## CHCHC(ads) on CN-precovered Rh(111) with a CN areal density of 2.0 × 10^14 cm⁻², slab area 1.01 × 10⁻¹⁴ cm² per cell
optB88-vdW//rev-vdW-DF2 results
remark: the same calculation in rev-vdW-DF2 missed its lab check on clean surfaces
ΔE_f [CH4(g)/H2(g) reference]: 3.21 eV
shift in adsorption energy vs. the clean surface (positive if weaker): -0.02 eV